Calculated properties

Calculations on the reaction N-H* + MoF6 → N-MoF5* + HF on TiN(111), with a full layer of NH in the places of the next N (0.93 nm² cell) with r2SCAN+rVV10 yield a length of the new Mo-N bond in the product of 1.96 Å.
With r2SCAN+rVV10, we obtain for the reaction N-H* + MoO2Cl2 → N-MoO2Cl* + HCl on aminated monoclinic HfO2(001), with 3.8 bridging NH2 and 3.8 bridging OH per nm² (1.06 nm² cell) (remark: the slab has a lower form) a length of the new Mo-N bond in the product of 2.06 Å.